## W5Mo7 [P2/m], neutral Mo vacancy (site 3 of 4), 24-atom cell
r2SCAN+SOC results
near-Fermi-level density of states (DOS, window half-width ≈ 0.4 eV): 0.523 states/eV per atom

## CCr2La2Si2 [#139], V_La^{0}, 35 atoms/cell
r2SCAN results
near-Fermi-level density of states (DOS, window half-width ≈ 0.4 eV): 0.663 states/eV per atom